Crystal  Symmetry  Case  Functional  Remark  Result
W3ReS8  Pmm2  -  GFN1-xTB (tight binding)  doubtful: it relaxed to a cell whose proportions differ from the given one's by over 8%  average volume per atom 17.2 Å³/atom
Pb2CrN2  I4/mmm  -  r2SCAN+rVV10  -  magnetic moment 0.41 Bohr magnetons per atom
ordered W0.75Mo0.25S0.5Se1.5  Pm  uniaxial strain ε = +1.5% along [010]  PET-MAD-S 1.6+D3(BJ) (machine-learned potential)  -  average volume per atom 20.3 Å³/atom
CuFe  P-6m2  -3% (10-10) biaxial strain, out-of-plane dimension fixed  DFT-PBEsol  -  nearest-neighbor distance averaged over all atoms 2.399 Å; shortest Cu nearest-neighbour distance 2.399 Å; maximum first-shell bond length around copper 2.493 Å